Formula  Case  Functional  Remark  Result
layered hexagonal AlN alloyed with Nd (8.33% of the cation sublattice), flat layers imposed  cell and ions relaxed to zero stress, single Al44Nd4N48 SQS cell  r2SCAN+rVV10  -  volume per cation site 21.04 Å³; c/a ratio 1.282
layered hexagonal GaN with Ti donors on 18.8% of the cation sublattice and compensating metal-site vacancies on 6.25% of it, flat layers imposed  cell and ions relaxed to zero stress, single Ga36Ti9N48 SQS cell  r2SCAN+rVV10  -  volume per cation site 21.95 Å³; c/a ratio 1.362
layered hexagonal (held flat) Al0.67Sc0.33N with Ga on 16.7% of the cation sites  clamped to the wurtzite phase's (0001) plane at +3% biaxial strain, one quasi-random Al24Sc16Ga8N48 cell  r2SCAN+rVV10  -  volume per cation site 21.75 Å³; c/a ratio 1.315; mean in-plane stress (positive if tensile) -8.2 GPa
wz-AlN:Ca,Hf with 16.7% Ca and 16.7% Hf as percentages of all cation sites  (0001) epitaxial film, +2% biaxial strain, alloy modeled by one Al32Ca8Hf8N48 SQS  r2SCAN+rVV10  -  volume per cation site 24.64 Å³; c/a ratio 1.495; mean internal parameter u 0.3993; mean in-plane stress (positive if tensile) 5.3 GPa
(Ca, Zr)-codoped AlN in the rocksalt structure (8.33% and 8.33% of cation sites, respectively)  cell and ions relaxed to zero stress, single Al40Ca4Zr4N48 SQS cell  r2SCAN+rVV10  -  volume per cation site 18.27 Å³
polar Pca2₁ phase of ZrO2 with 6.25 cat.% Gd and compensating vacancies on 1.56% of O sites  biaxially strained (+3%) (001) film, single Zr30Gd2O63 SQS, coherent polarization reversal through the tetragonal structure  r2SCAN+rVV10  the tetragonal structure is no minimum here, so the path may pass by others; 4f levels left out  volume per cation site (at the transition state) 36.00 Å³; computed band gap (at the transition state) 3.92 eV
Sn-doped polar orthorhombic ZrO2 (Pca2₁) with Sn on 6.25% of cation sites  stress-free, single Zr30Sn2O64 special quasirandom structure, collective polarization reversal through the nonpolar tetragonal intermediate  r2SCAN+rVV10  -  volume per cation site (at the transition state) 34.01 Å³; computed band gap (at the transition state) 4.42 eV
polar orthorhombic (Pca21) HfO2 with Ca on 3.12% of the cation sites and compensating vacancies on 1.56% of the O sites  (001) film at 0% biaxial strain, one quasi-random Hf31CaO63 cell  r2SCAN+rVV10  -  volume per cation site 33.28 Å³; mean polar displacement of the anions from their fluorite sites 0.276 Å; mean in-plane stress (positive if tensile) 0.0 GPa
cation-codoped polar orthorhombic Hf0.5Zr0.5O2 containing Gd (3.12% of cation sites) and Ta (3.12% of cation sites)  cell relaxed to zero stress, single Hf15Zr15GdTaO64 SQS, lowest-energy polarization inversion path found with no imposed uniformity, 32 f.u.  r2SCAN+rVV10  4f levels left out  volume per cation site (at the transition state) 33.61 Å³; computed band gap (at the transition state) 4.42 eV
polar Pca2₁ phase of Hf0.5Zr0.5O2 with 3.12 cat.% Mg and compensating vacancies on 1.56% of O sites  ε = 0% (biaxial), (001) film, Zr16Hf15MgO63 SQS supercell, uniform P reversal, oxygen moving across the cation planes via a Pbcm structure  r2SCAN+rVV10  -  volume per cation site (at the transition state) 32.81 Å³; computed band gap (at the transition state) 3.93 eV
cation-codoped polar orthorhombic Hf0.5Zr0.5O2 containing In (3.12% of cation sites) and Ta (3.12% of cation sites)  cell and ions relaxed to zero stress, single Hf15Zr15InTaO64 SQS cell  r2SCAN+rVV10  -  volume per cation site 33.47 Å³; mean polar displacement of the anions from their fluorite sites 0.286 Å
antipolar Pbca phase of ZrO2 with Sr substituted on 3.12% of the cation sites and 1.56% of the O sites vacant for charge compensation  in-plane lattice fixed to the polar phase's (001) plane at +3% biaxial strain, most stable orientation of this phase, one Zr31SrO63 special quasirandom structure  r2SCAN+rVV10  -  volume per cation site 34.94 Å³; mean in-plane stress (positive if tensile) 9.3 GPa